baddeleyite (zirconium(IV) oxide), substitutional lanthanum on the zirconium site paired with a vacant oxygen site, charge +2, spin 1/2, on the O site with 3 Zr at a mean 2.09 Å, about C1 symmetry, nucleus: Zr with 7 O at 2.07 to 2.22 Å, 4.37 Å from the atom with the most spin by DFT-HSE06 (remark: the isotropic part lacks core polarization) -> anisotropic component (A∥ − A_iso)/2 of the ⁹¹Zr hyperfine tensor -1.05 MHz
ordered Hf₀.₅Zr₀.₅O₂ [Pc, no. 7], substitutional silicon on the hafnium site paired with hydrogen at an interstitial site, polar orthorhombic phase, Hf and Zr in alternate (001) planes, charge 0, spin 1/2, about C1 symmetry, nucleus: Zr with 7 O at 2.09 to 2.31 Å, 3.3 Å from the atom with the most spin by PBEsol on HSE06 geometries (remark: this charge is never the stable one; the isotropic part lacks core polarization) -> anisotropic component (A∥ − A_iso)/2 of the ⁹¹Zr hyperfine tensor -0.94 MHz
ferroelectric orthorhombic hafnium(IV) oxide, substitutional zirconium on the hafnium site paired with a vacant oxygen site, charge -1, spin 1/2, on the O site with 4 Hf at a mean 2.18 Å, about C1 symmetry, nucleus: Zr with 6 O at 2.10 to 2.42 Å, part of the defect and with the most spin by PBEsol on HSE06 geometries (remark: hardly checked against measurements for such a metal; the electron may be partly the host's own; the orbital term is left out, and may be large; the isotropic part lacks core polarization) -> anisotropic component (A∥ − A_iso)/2 of the ⁹¹Zr hyperfine tensor 9.32 MHz